* ordered MgS0.75Te0.25 (Cm): PET-OMat-S (machine-learned potential) lowest optical-branch frequency at the BZ center (negative for an imaginary mode) 56.53 cm^-1
* BaPt3Ag2 (P6/mmm): MACE-MPA-0 (machine-learned potential) lowest optical-branch frequency at the BZ center (negative for an imaginary mode) 55.52 cm^-1
* W3Rh5 (Amm2), at 3 GPa: DFT-PBEsol lowest optical-branch frequency at the BZ center (negative for an imaginary mode) 103.2 cm^-1
* Co2SbAsS2 (P21): DFT-r2SCAN lowest optical-branch frequency at the BZ center (negative for an imaginary mode) 128.8 cm^-1
* MoPdNi2Ge2 (P4mm), -0.5% uniaxial strain along [001]: DFT-PBEsol lowest optical-branch frequency at the BZ center (negative for an imaginary mode) 99.42 cm^-1
* SnO2 (Pbca), +1.5% biaxial strain in the (001) plane: DFT-PBEsol lowest optical-branch frequency at the BZ center (negative for an imaginary mode) 64.05 cm^-1
* SrPtO3 (P63mc): DFT-HSE06 lowest optical-branch frequency at the BZ center (negative for an imaginary mode) -148.9 cm^-1
* AsSeCl (P63mc): DFT (LDA) lowest optical-branch frequency at the BZ center (negative for an imaginary mode) 28.85 cm^-1